- gas-phase electron-impact dissociative ionization Al(OAc)3 + e⁻ → OAc⁺ (rearranged) + Al(OAc)2 + 2e⁻: B2GP-PLYP-D3(BJ)//ωB97X-D3(BJ) (remark: not checked against measurements) thermochemical threshold energy at 0 K 13.59 eV
- reaction Ti(NH2)CpCl* → TiCpCl* + NH2* on N/Ti-terminated TiN(100): harmonic transition-state theory on RPBE//rev-vdW-DF2 log10 of the forward rate constant in s⁻¹ (200 °C) 0.0, log10 of the forward rate constant in s⁻¹ (300 °C) 2.3, log10 of the forward rate constant in s⁻¹ (400 °C) 3.8, log10 of the backward rate constant in s⁻¹ (300 °C, per site at unit coverages) 9.5
- C in Fd-3m, Cl on C's site, charge +2, spin 1/2, about C3v symmetry, nucleus: C with 4 C at 1.54 to 1.55 Å, 2.54 Å from the atom with the most spin, mean of 6 alike: PBEsol on HSE06 geometries isotropic ¹³C hyperfine coupling a 5.00 MHz, axial ¹³C hyperfine coupling b (A∥ = a + 2b) 0.94 MHz, net spin on the atom (in its Voronoi cell) 0.006 electrons
- thermal ALD of Ir on Ir(111) from IrCp(CO)2, then chd, doses: 10 Pa for 2 s then 100 Pa for 10 s, with 5 s purges, chd: 1,3-cyclohexadiene: a mean-field microkinetic model on r2SCAN+rVV10//rev-vdW-DF2 (worse than guessing on published processes) (remark: this model missed its lab check; the precursor already loosens a ligand as it lands; the model has no sink for the precursor's carbon, so any that stays limits growth; no growth of Ir, with solid C favoured; that may be false, as this functional puts deposition too far uphill) net Ir growth per cycle (200 °C) 0.00 atoms/nm², net Ir growth per cycle (300 °C) 0.00 atoms/nm², net Ir growth per cycle (400 °C) 0.00 atoms/nm²
- hydroxylated wurtzite ZnO(0001) surface with 5.6 OH per nm² in bridge sites, O atom (in C2H5O3Zn; bonded to O and C) of the adsorbed product of the step O-ZnEt* + O3 → O-Zn(CH2CH2-OOOH)* (earlier: ZnEt2 binds at O-H and loses Et as C2H6), surface coverage 0.92 nm⁻²: HSE06 ΔSCF on r2SCAN+rVV10 geometries (remark: not checked against measurements; the slab has an unscreened polarization field; the product may have lower forms; less sure, as electrons probably drifted into a level that the hole pulls down) core-level O 1s binding-energy shift (relative to O bonded to O in gaseous O3) -4.52 eV
- the gas-phase oxidative addition Ni(CO)3 + H2 → NiH2(CO)3: transition-state theory with Eckart tunneling on ωB97M-V//ωB97X-D3(BJ) (remark: this method missed its lab check on rates; may be far slower at low pressure) log10 of the reaction probability per collision (100 °C, high-pressure limit) -25.0, log10 of the reaction probability per collision (200 °C, high-pressure limit) -20.4, log10 of the reaction probability per collision (300 °C, high-pressure limit) -17.4, log10 of the reaction probability per collision (400 °C, high-pressure limit) -15.2
- SnO2 (P42/mnm) with Bi on 6.25% of the Sn sites (1.7×10²¹ cm⁻³), periodic array of neutral dopants, at the undoped r2SCAN lattice, no spin-orbit coupling: TASK on r2SCAN geometries (remark: not checked against measurements; its carriers are neither clearly free nor bound) computed mean energy of the majority-spin impurity band in the gap (above the valence band edge) 1.64 eV, computed bottom of the majority-spin impurity band in the gap (above the valence band edge) 1.22 eV, computed top of the majority-spin impurity band in the gap (above the valence band edge) 1.76 eV, filling of the majority-spin impurity band in the gap 98 %, share on Bi of the majority-spin impurity band in the gap 32 %, share on Bi's neighbors of the majority-spin impurity band in the gap 50 %
- gas-phase dissociation MeCN → CH2CN + H, parent molecule: acetonitrile: r2SCAN-D4//ωB97X-D3(BJ) (remark: not checked against measurements) bond dissociation energy at 0 K 3.79 eV
- diamond cubic silicon, interstitial P atom: DD-RSH-CAM (remark: a lower state may be missing; a charge may not be stable; this method missed its lab check on levels) zero phonon line (hole capture at charge 0) 0.63 eV, relaxation energy (hole capture at charge 0) 0.56 eV, mean phonon energy (hole capture at charge 0) 18 meV, lower bound on the Huang Rhys factor (hole capture at charge 0) 31.4, classical barrier to nonradiative capture (hole capture at charge 0) 0.00 eV
- the gas-phase dissociation TaF4(NHtBu)⁻ → TaF3(NHtBu)⁻ + F: ωB97M-V//ωB97X-D3(BJ) (remark: not checked against measurements) dissociation energy at 0 K 5.64 eV
- bare monoclinic HfO2(-111), reaction Hf* + 4 CH3COOH(g) → Hf vacancy holding 4 H + Hf(CH3COO)4(g) at a top Hf atom (originally bonded to 6 O), 1.31 nm² cell: ωB97M-V//r2SCAN+rVV10 (remark: r2SCAN+rVV10 missed its lab check on which materials etch; the last uptake includes an O atom's return to its site) overall reaction energy per atom removed -2.09 eV
- bare monoclinic-phase HfO2 (-111) substrate, surface Hf atom (bonded to 6 O, and to C of the adsorbate; 0.8 Å below the adsorbate-free surface's top heavy atom) beside intact adsorbed AlEt3, surface coverage 0.76 nm⁻²: r2SCAN ΔSCF on r2SCAN+rVV10 geometries (remark: its lab check passed, but had no case like this; its calibration, in a metal, may not carry over; less sure for a transition metal in a compound) core-level Hf 4f7/2 binding energy (from the vacuum level of the adsorbate-free surface, calibrated to one measured line) 21.61 eV
- InGaZnO4 in P2/m, vacancy of In, Ga and Zn ordered in rows, charge -2, spin 1/2, on the In site with 6 O at a mean 2.19 Å, about Cs symmetry, nucleus: In with 6 O at 2.13 to 2.23 Å, 5.07 Å from the atom with the most spin, mean of 2 alike: r2SCAN on HSE06 geometries net spin on the atom (in its Voronoi cell) 0.000 electrons
- the aqueous cleavage of the Ga-As bond of GaCl2(H2O)-AsH2 (a cluster model of GaAs) by H3PO4, 3 further explicit waters, etchant at 1 mol/L, a path on which the metal first binds the new group: r2SCAN-D4/SMD//B3LYP-D4 (remark: this method missed its lab check; includes the metal's uptake of water; the metal may hold too few waters) Gibbs energy of the product complex relative to the separated reactants (25 °C) -14.6 kJ/mol
- pair of neutral Pd and In atoms in vacuum, ΔE = E_pair − ΣE_atom, lowest electronic state identified: scalar-relativistic MP2 (remark: not checked against measurements) interaction energy (1.5 Å apart) 26.87 eV, interaction energy (1.6 Å apart) 15.98 eV, interaction energy (1.8 Å apart) 4.434 eV, interaction energy (2 Å apart) -0.191 eV, interaction energy (2.2 Å apart) -1.830 eV
- AbA/BcB/CaC-stacked 3-layer MoSe2, stacking listed bottom to top, anions in uppercase, symmetric dual-gate doping, electronic temperature 300 K, fixed atomic positions, step = top minus bottom vacuum potential, both extrapolated to the midplane between the outermost atoms: rev-vdW-DF2 (remark: the same calculation in r2SCAN+rVV10 missed its lab check) electrostatic potential step with 3×10¹³ holes per cm² -55.2 mV, electrostatic potential step with 1×10¹³ holes per cm² -88.2 mV, electrostatic potential step with 0.3×10¹³ holes per cm² -102.4 mV, electrostatic potential step with no carriers -108.9 mV, electrostatic potential step with 0.3×10¹³ electrons per cm² -99.7 mV, electrostatic potential step with 1×10¹³ electrons per cm² -80.6 mV